formula, case, theory, remark, gallium-71 quadrupolar coupling C_Q [MHz]
amorphous In-Ga-Zn oxide (In:Ga:Zn = 5:1:3), "Ga atom (bonded to 4 O; to 5 O without the defect; 3.56 Å from the defect) at an O vacancy holding one H (charge -1; as H on metal; the missing O was bonded to 2 In and 2 Zn; nearest metals In at 1.6 Å, In at 2.0 Å, Zn at 2.1 Å, Zn at 3.2 Å and Zn at 3.5 Å)", HSE06 on r²SCAN geometries, "such values missed their lab check; a learned potential made the glass; metals trap two of the electrons, and in HSE06 such forms are almost never as stable as charge +1", 11.5